monoclinic zirconia, point defect N_i, charge 0, spin 1/2, about C1 symmetry, nucleus: Zr with 7 O at 2.05 to 2.35 Å and 1 N at 2.74 Å, 2.74 Å from the atom with the most spin by r2SCAN on HSE06 geometries (remark: this charge is never the stable one; the isotropic part is numerically unsure by about 3 MHz; the isotropic part lacks core polarization; in a test radical the isotropic part was over 25% off the all-electron value) → ⁹¹Zr isotropic hyperfine coupling constant 6.08 MHz
HfZrO4 [Pc], C on O's site next to a vacancy of O, polar orthorhombic phase, Hf and Zr in alternate (001) planes, charge +3, spin 1/2, on the O site with 1 Hf and 2 Zr at a mean 2.11 Å and the O site with 2 Hf and 1 Zr at a mean 2.11 Å, about C1 symmetry, nucleus: Zr with 7 O at 2.09 to 2.29 Å, 3.18 Å from the atom with the most spin by DD-PBE0 on HSE06 geometries (remark: the isotropic part is numerically unsure by about 3 MHz; the isotropic part lacks core polarization) → ⁹¹Zr isotropic hyperfine coupling constant -22.7 MHz